Simulation summary

TlKGeSeS2 (P-1) / r2SCAN+rVV10 shifted to the HSE06 gap / refractive index at 589 nm in a direction 6° from the a axis 2.42 / refractive index for 589 nm light polarised at an angle of 39° to the b-axis 2.57 / refractive index at 34° from [001] at a wavelength of 589 nm 2.72